At the r2SCAN meta-GGA level, Sr3Ca3Zn2 (space group Pmma) (2 + 2 superlattice) shows an average bond length from Ca to its 12 closest atoms of 3.814 Å.